Calculated properties

* gaseous BF3(thf), name: trifluoro(tetrahydrofuran)boron: G0W0@ωB97X-D3(BJ)//ωB97X-D3(BJ) (remark: not checked against measurements) binding energy of the occupied level numbered 16 from the HOMO, degenerate sets counted once 21.0 eV, binding energy of the occupied level numbered 17 from the HOMO, degenerate sets counted once 21.3 eV, binding energy of the occupied level numbered 18 from the HOMO, degenerate sets counted once 25.1 eV, binding energy of the occupied level numbered 19 from the HOMO, degenerate sets counted once 26.4 eV, binding energy of the occupied level numbered 20 from the HOMO, degenerate sets counted once 33.7 eV, binding energy of the occupied level numbered 21 from the HOMO, degenerate sets counted once 36.3 eV